DFT results

## La4Ge3 (I-43d)
GGA-PBEsol results
remark: doubtful
density of states within about 0.4 eV of the Fermi energy: 0.598 states/eV per atom

## Zn8Zr3Sc (P3m1, #156), magnesium on the zirconium site (next to 12 Zn and 4 Zr), 1 in 9
LDA results
density of states within about 0.4 eV of the Fermi energy: 0.855 states/eV per atom

## AuPd7 (Fm-3m, #225)
LDA results
density of states within about 0.4 eV of the Fermi energy: 1.543 states/eV per atom

## ZnTi8Sb2 (P-1, #2)
MS-PBEl results
density of states within about 0.4 eV of the Fermi energy: 1.076 states/eV per atom

## IrMoO6 (P4/mnc, #128)
HSE06 results
density of states within about 0.4 eV of the Fermi energy: 0.351 states/eV per atom

## Ni3Mg2B (R-3m, #166)
rev-vdW-DF2 results
density of states within about 0.4 eV of the Fermi energy: 0.475 states/eV per atom

## manganese (Mn) (P6/mmm, #191)
HSE06 results
density of states within about 0.4 eV of the Fermi energy: 0.867 states/eV per atom

## CuAu3La4 (Pmm2, #25)
WC results
density of states within about 0.4 eV of the Fermi energy: 0.891 states/eV per atom

## Al12Ni (Im-3, #204), neutral aluminum antisite on the nickel site, 52-atom cell
BEEF-vdW results
density of states within about 0.4 eV of the Fermi energy: 0.385 states/eV per atom

## TiNb5Al2C4 (P3m1), Sn substituting for Nb (site 2 of 5), 1 in 20
vdW-DF-cx results
density of states within about 0.4 eV of the Fermi energy: 0.350 states/eV per atom

## Ni3Ti2Sc (P4/mmm, #123)
r²SCAN results
density of states within about 0.4 eV of the Fermi energy: 0.938 states/eV per atom

## CuRh3Y2 (R-3m, #166), neutral rhodium vacancy, 24-atom cell
rev-vdW-DF2 results
density of states within about 0.4 eV of the Fermi energy: 0.755 states/eV per atom

## beta-mercury, neutral interstitial helium atom, 32-atom cell
GGA-PBEsol results
density of states within about 0.4 eV of the Fermi energy: 0.242 states/eV per atom

## Zr3HfSiC2 (Cmcm, #63)
HSE06 results
density of states within about 0.4 eV of the Fermi energy: 0.339 states/eV per atom
mixing energy relative to Zr4SiC2 and Hf4SiC2 in the Cmcm structure: 3.529 meV/atom

## TiNb2HfO8 (C2, #5), neutral niobium vacancy, 36-atom cell
r²SCAN results
density of states within about 0.4 eV of the Fermi energy: 0.214 states/eV per atom
highest spin moment of any atom: 0.079 μ_B

## TaZrK2O6 (Fm-3m, #225), hafnium on the zirconium site, 1 in 4
HSE06 results
density of states within about 0.4 eV of the Fermi energy: 0.394 states/eV per atom

## ReWNb2Se8 (Pmm2, #25), antimony on the selenium site (site 3 of 4), 1 in 16
HSE06+D3(BJ) results
remark: doubtful: the cells may be in different spin or electronic states, so their differences needn't come from the stated change
density of states within about 0.4 eV of the Fermi energy: 0.201 states/eV per atom
spin polarisation of the electronic states near the Fermi level: -53.41 %
net spin magnetization integrated over the cell: 1 μ_B
highest spin moment of any atom: 0.553 μ_B

## Mo4Cr3 (P6/mmm), neutral Mo vacancy (14-fold site), 28-atom cell
GGA-PBEsol results
density of states within about 0.4 eV of the Fermi energy: 1.008 states/eV per atom

## ZnRu2Cr (P4/mmm, #123)
HSE06 results
density of states within about 0.4 eV of the Fermi energy: 0.394 states/eV per atom
Voigt–Reuss–Hill shear modulus: 108.6 GPa
Hill Young's modulus E_H: 282.9 GPa
elastic constant C11: 363.3 GPa
elastic constant C12: 216.7 GPa
elastic constant C13: 176.3 GPa

## Ta7Mo (P2/m), neutral Mo-on-Ta antisite (site 2 of 4), 32-atom cell
rev-vdW-DF2 results
density of states within about 0.4 eV of the Fermi energy: 1.189 states/eV per atom

## ordered SrMg0.25Zn0.75 (Pmm2, #25), neutral magnesium antisite on the strontium site (next to 7 Zn), 32-atom cell
optPBE-vdW results
density of states within about 0.4 eV of the Fermi energy: 0.880 states/eV per atom

## Ca4PtBiO (I4mm), Cl substituting for O, 1 in 5
r²SCAN results
density of states within about 0.4 eV of the Fermi energy: 0.319 states/eV per atom

## NbTaHfC3 (P3m1, #156), neutral tantalum vacancy (site 1 of 2), 48-atom cell
optPBE-vdW results
density of states within about 0.4 eV of the Fermi energy: 0.384 states/eV per atom

## Sn2Cu4AgPd (Pm, #6), neutral tin antisite on the palladium site, 32-atom cell
r²SCAN results
density of states within about 0.4 eV of the Fermi energy: 0.267 states/eV per atom

## Ti2WGe2 (P4/mbm), V substituting for Ti, 1 in 12
GGA-PBEsol results
density of states within about 0.4 eV of the Fermi energy: 0.498 states/eV per atom

## VZr2CN2 (P3m1, #156)
r²SCAN results
density of states within about 0.4 eV of the Fermi energy: 0.402 states/eV per atom

## ordered CoAl1.5Ga0.5 (Pn-3m, #224)
HSE06 results
density of states within about 0.4 eV of the Fermi energy: 0.449 states/eV per atom

## CdScMg2 (I4/mmm, #139)
GGA-PBEsol results
density of states within about 0.4 eV of the Fermi energy: 0.534 states/eV per atom

## Co2Mn3Ge3 (P6_3/mcm, #193)
GGA-PBEsol results
density of states within about 0.4 eV of the Fermi energy: 0.843 states/eV per atom
spin polarisation of the electronic states near the Fermi level: -30.61 %
highest spin moment of any atom: 2.829 μ_B

## Zr4TiNbN6 (P3m1), neutral N vacancy (site 6 of 6), 48-atom cell
r²SCAN results
density of states within about 0.4 eV of the Fermi energy: 0.365 states/eV per atom

## Zn2Au2Ba3P4 (P-3m1, #164), copper on the zinc site, 1 in 8
HSEsol results
density of states within about 0.4 eV of the Fermi energy: 0.060 states/eV per atom

## GaMnVC (P-3m1, #164)
r²SCAN results
density of states within about 0.4 eV of the Fermi energy: 0.464 states/eV per atom
spin polarisation of the electronic states near the Fermi level: -22.70 %
highest spin moment of any atom: 2.522 μ_B